beta-GaS in P6$_3$/mmc, at 1 gigapascals; rev-vdW-DF2; calculated bandgap 1.35 eV [experiment: GaS (P63/mmc) at ambient pressure: band gap = 2.5 eV]
LiGaSe2 in P-4m2; WC; calculated bandgap 1.16 eV [experiment: LiGaSe2 (Pna21): band gap = 3.65 eV (single crystal, 298 K)]
Hg5ZnSe5Te in P3, on the lattice of Cd5ZnSe5Te; ωB97X; calculated bandgap 4.21 eV
tetragonal Al$_5$AsSb$_4$ in I$\bar{4}$; HSE06; calculated bandgap 1.82 eV
tetragonal CuAl$_2$PS$_2$ in I$\bar{4}$m2; HSE06; calculated bandgap 2.32 eV
hexagonal SrLi$_6$Zn$_4$ in P$\bar{6}$m2; HSE06; calculated bandgap 0.00 eV
orthorhombic Ru$_3$CoAgAl$_4$ in Fmm2, (001) biaxial strain, ε$_∥$ = +3.6%, ε$_⊥$ = 0; HSE06; calculated bandgap 0.00 eV
monoclinic La$_7$YO$_{12}$ in Pm, at 12 gigapascals; HSE06; calculated bandgap 3.58 eV
tetragonal MgTaPd$_6$ in P4/mmm; HSE06; calculated bandgap 0.00 eV
SnTeS4 in P2/m, +1.5% shear strain between [100] and [010]; HSE06+D3; calculated bandgap 1.33 eV
trigonal BaTiV$_2$O$_8$ in P$\bar{3}$m1; HSE12; calculated bandgap 4.19 eV
trigonal Hf$_2$Sn$_3$S$_4$Se$_6$ in P3m1, biaxially strained by +1.5% in the (0001) plane; B3LYP; calculated bandgap 1.71 eV
stannite Cu$_2$ZnSiTe$_4$, biaxially strained by +1.5% in the (110) plane; LDA (remark: doubtful: the gap is so narrow that the bands may be crossed or inverted); calculated bandgap 0.02 eV [experiment: unstrained Cu2ZnSiTe4 (stannite, I-42m): band gap = 1.47 eV (300 K, direct)]
tetragonal MoWSi$_4$ in P4/nmm; revTPSS; calculated bandgap 0.00 eV
tetragonal HfAgGe$_2$ in P4/nmm; r2SCAN; calculated bandgap 0.00 eV
triclinic C$_2$H$_6$N$_{10}$S$_2$ in P$\bar{1}$, biaxially strained by -0.5% in the (001) plane; LDA; calculated bandgap 2.24 eV